r2SCAN predicts that orthorhombic calcium metaplumbate (partner: Pt(111)) has a r2SCAN work of adhesion to Pt(111) of 1.64 J/m².
r2SCAN predicts that monoclinic PbHfO$_{4}$ (P2/c, #13) (partner: Pt(111), face: (0 0 1)) has a r2SCAN work of adhesion to Pt(111) of 1.94 J/m².